| crystal | symmetry | system | theory | remark | result |
|---|---|---|---|---|---|
| ZrRhAu intermetallic | I4mm | (100) facet, 8.5 Å thick | DFT-PBEsol | - | density of states within about 0.2 eV of the Fermi energy 0.658 states/eV per atom |
| Zr2Pt2Ga | C2/c | (100) surface, 4.4 Å film | hybrid DFT (HSE06) | - | vacuum work function 3.52 eV |
| TaW3S7Se | Pm | neutral S vacancy (site 6 of 7), 24-atom cell, from the pure elements | HSE06+D3(BJ) | doubtful: it includes the strain energy of another functional's geometry | defect formation energy 4.24 eV |
| silver zinc gallium selenide (AgZn2GaSe4) | Fmm2 | - | DFT (r2SCAN) | - | direction-averaged hole mass m_h (harmonic mean) 0.314 mₑ |
| Mn2SnS6 | C2/m | - | rVV10 | - | Hill shear modulus 21.12 GPa; VRH-averaged elastic modulus E 53.42 GPa; highest spin magnetic moment among all atomic sites 2.864 μB; ν_VRH 0.265 |
| In6NP5 | P3m1 | N-site Si, 1 out of 4 | MACE-MPA-0 (machine-learned potential) | - | substitutional energy -0.53 eV |
| cesium silver cobalt chloride (Cs2AgCoCl6) | P-3m1 | - | hybrid DFT (HSE06) | doubtful | electron band mass 2.37 mₑ |
| lanthanum palladium fluoride (LaPd2F8) | C2/m | Pd-site Rh, 1 out of 6 | hybrid DFT (HSE06) | - | total magnetic moment per cell 0.000 μB; highest spin magnetic moment among all atomic sites 0.427 μB |
| Zr2IClBr4 | Amm2 | - | SCAN+rVV10 | - | volume 31.9 Å^3/atom |
| ordered Ta0.5Nb0.5C | P4/nmm | neutral C monovacancy (next to 5 Nb and 1 Ta), supercell of 32 atoms | DFT-PBEsol | - | density of states within about 0.4 eV of the Fermi energy 0.326 states/eV per atom |
| Cr3B2 | P4/mbm | - | hybrid DFT (HSE06) | doubtful: it includes the strain energy of another functional's geometry | E_form 0.15 eV per atom |
| Ge2Si | Pmm2 | neutral Ge monovacancy (site 5 of 8), supercell of 48 atoms | DFT (r2SCAN) | - | average outward displacement of the defect's nearest neighbors -0.263 Å; max. displacement of host atoms 0.357 Å |
| Cs2GeClBr5 | I4mm | Ge-site Si, 1 out of 4 | DFT (r2SCAN) | - | lattice parameter a 7.582 Å; c-axis lattice parameter 10.79 Å; ⟨d⟩ from the doped site to its 6 NNs 2.393 Å; ΔV/V (per-atom volumes) -0.408 % |
| cadmium zinc sulfide (CdZn2S3) | R3m | (11-20) facet, 3.9 Å thick | vdW-DF2 | - | CBM depth below vacuum 4.06 eV |
| La4Cs4SeS3Te4 | R3m | - | hybrid DFT (HSE06) | - | calculated band-gap energy 2.31 eV |
| Tm | Fm-3m | (001) surface, 7.5 Å film | DFT (r2SCAN) | - | density of states within about 0.2 eV of the Fermi energy 5.731 states/eV per atom; near-E_F spin polarization -74.20 %; highest spin magnetic moment among all atomic sites 1.819 μB |
| sodium aluminum selenide (NaAlSe2) | C2/m | - | HISS | - | calculated band-gap energy 4.04 eV |
| TiAl3-type TaPd3 | - | Pd-site Pt (site 2 of 2), 1 out of 27 | PET-OMat-S (machine-learned potential) | - | substitutional energy -0.44 eV |
| Ca2Mg6Y intermetallic | P6/mmm | neutral Mg monovacancy, pure-element reservoirs, 27-atom supercell | DFT-PBEsol | - | defect formation energy 1.11 eV |
| perovskite RbCaH3 | - | Ca-site Y, 12.5% Y-doped | DFT (r2SCAN) | doubtful | total magnetic moment per cell 0.333 μB; highest spin magnetic moment among all atomic sites 0.053 μB |
| Nb2WMo4 intermetallic | Fmm2 | - | PET-OMAD-S (machine-learned potential) | - | B_0 230 GPa |
| NbPtS2Se2 | Pm | - | r2SCAN+D3(BJ) | - | density of states within about 0.2 eV of the Fermi energy 0.504 states/eV per atom |
| Pd2CuIn intermetallic | P3m1 | Pd-site Li (next to 3 In and 9 Pd), 12.5% Li-doped | DFT (r2SCAN) | - | lattice parameter a 2.939 Å; c-axis lattice parameter 8.520 Å; ⟨d⟩ from the doped site to its 12 NNs 2.887 Å; ΔV/V (per-atom volumes) 0.347 % |
| galena (PbS) | Fm-3m | S-site Sb, 25% Sb-doped | TM | - | calculated highest occupied to lowest unoccupied eigenvalue gap 0.000 eV |